freestanding ZrO2 membrane with (100) faces and 6 cation layers, derived from the polar oIII polymorph (Pca2_1), polar axis c, 1×2 cell, bare, doped with 2 Y for Zr and 1 O vacancy per 51 Å² cell, dopants in the middle layers
functional: r²SCAN+rVV10
remark: not checked against measurements; the doped film is only metastable
avg. effective CN of Y: 5.95
mean Y–ligand bond length: 2.232 Å
mean net atomic charge of Y from Bader analysis: 2.21 e
nearest-neighbor Y–Y distance: 3.72 Å
separation of the closest Y–V_O pair: 2.10 Å
average change in host bond vectors far from the dopant sites: 0.12 Å

free-standing (-111) slab of monoclinic (P21/c) Hf0.5Zr0.5O2 with 6 cation layers, Hf and Zr in alternate planes, bare, doped with 2 Y for Hf and 1 O vacancy per 44 Å² cell, dopants in the second cation layer
functional: r²SCAN+rVV10
remark: not checked against measurements; includes a move of the O vacancy to the surface
avg. effective CN of Y: 6.65
mean Y–ligand bond length: 2.268 Å
mean net atomic charge of Y from Bader analysis: 2.23 e
nearest-neighbor Y–Y distance: 3.38 Å
separation of the closest Y–V_O pair: 4.64 Å
average change in host bond vectors far from the dopant sites: 0.06 Å

substrate-free alpha-Al2O3 film (R-3c corundum) with (01-12) orientation and 8 layers of cations, indexed on a 4.8 × 4.8 × 13.0 Å cell, 2×2 cell, bare, doped with 1 Y for Al per 97 Å² cell, dopants in the outermost cation layer
functional: r²SCAN+rVV10
remark: not checked against measurements
avg. effective CN of Y: 4.1
mean Y–ligand bond length: 2.160 Å
mean net atomic charge of Y from Bader analysis: 2.21 e
average change in host bond vectors far from the dopant sites: 0.00 Å

a free-standing (101) film of 6 cation layers cut from tetragonal (P42/nmc) HfO2, indexed on a 3.6 × 3.6 × 5.2 Å cell, bare, doped with 2 Y for Hf and 1 O vacancy per 45 Å² cell, dopants in the second cation layer
functional: r²SCAN+rVV10
remark: not checked against measurements; the doped film is only metastable
avg. effective CN of Y: 7.6
mean Y–ligand bond length: 2.318 Å
mean net atomic charge of Y from Bader analysis: 2.26 e
nearest-neighbor Y–Y distance: 3.59 Å
separation of the closest Y–V_O pair: 4.02 Å
average change in host bond vectors far from the dopant sites: 0.03 Å